{"compound": "K2Pb2Ge2O7", "space_group": "P-3", "method": "r²SCAN", "m_e* (DOS) [m_e]": 0.96, "effective conduction band density of states (300 K) [per cm³]": 2.4e+19, "energy difference between the first and second conduction bands [eV]": 1.70, "hole mass [m_e]": 3.4, "hole DOS effective mass [m_e]": 4.4, "300 K effective density of valence-band states N_V [per cm³]": 2.3e+20}
{"compound": "Zr-Ti-Cu-Au compound ZrTiCuAu", "space_group": "P4mm, no. 99", "method": "r²SCAN", "incompressibility [GPa]": 133}